Crystal	Space group	Method	Total magnetic moment per atom [Bohr magnetons per atom]
rhombohedral Ba7Fe(BO3)6	#148	r2SCAN+U	0.12